A (11-20)-oriented surface of RbScTe2 [P63/mmc] (10.6 Å film) was studied in GAM (remark: doubtful: it includes the strain energy of another functional's geometry), where its surface formation energy equals 0.2 J/m².